The band of the scissor of NH2 bonded to Ge (one mode per cell) at the reacting site after the step NH3(g) → NH2* + H* (at the two atoms of one dimer (bare Ge and bare Ge)) on Si(001)-2×1 with all other surface sites capped by H (cell area 2.4 nm²) was studied in r2SCAN+rVV10 (remark: not checked against measurements; this method's intensities are noisy on Si and Ge, and weak ones by twofold or more; the product may have lower forms), where its infrared intensity per cell for polarization perpendicular to the surface equals 3.7 km/mol.
Within rev-vdW-DF2, the band of the symmetric N-H stretch of weakly hydrogen-bonded NH2 bonded to Si (the higher in wavenumber of 2 such; 4 modes per cell) on α-cristobalite SiO2(101) with a surface NH2 density of 4.9 nm⁻² (cell area 1.6 nm²) (remark: not checked against measurements; one of several forms of this termination) is found to have an infrared intensity per cell for polarization perpendicular to the surface of 0.3 km/mol.